{"formula": "Al2RhFe2", "sg": "I4/mmm, #139", "xc": "r²SCAN", "heat of formation [eV atom⁻¹]": -0.58}
{"formula": "Co15La2Li2", "sg": "R-3m, #166", "xc": "r²SCAN", "computed band-gap energy [eV]": 0.00}
{"formula": "ThMnSbN", "sg": "P4/nmm", "xc": "r2SCAN+rVV10", "total magnetic moment per atom [μB/atom]": 0.00}
{"formula": "Ga2HfS4", "sg": "P-3m1", "xc": "HSE06", "computed smallest valence-to-conduction band separation at the same k-point [eV]": 2.28}
{"formula": "AuRa2P", "sg": "R-3m, #166", "xc": "r²SCAN", "average volume per atom [Å³ per atom]": 39.7}
{"formula": "Li10Ag2O7", "sg": "I-4m2", "xc": "r²SCAN", "average volume per atom [Å³ per atom]": 9.4}
{"formula": "Heusler SnMnRh2", "sg": "Fm-3m, #225", "xc": "r²SCAN", "heat of formation [eV atom⁻¹]": -0.60}
{"formula": "K3(BH4)H2", "sg": "P3m1", "xc": "PBE", "heat of formation [eV atom⁻¹]": -0.30}
{"formula": "Tl3Ho5", "sg": "Cmmm, #65", "xc": "r²SCAN", "crystallographic density Dx [g/cm3]": 10.64, "ΔE vs. competing phases [meV/atom]": 110, "total DOS at the Fermi energy [per eV per atom]": 0.70}
{"formula": "Bi2CdMg2", "sg": "Pbcn, #60", "xc": "r²SCAN", "computed band-gap energy [eV]": 0.00}
{"formula": "ZnCaF4", "sg": "I41/a, #88", "xc": "r²SCAN", "B0 [GPa]": 78}
{"formula": "BeNaAs", "sg": "P213, #198", "xc": "HSE06", "computed band-gap energy [eV]": 1.97}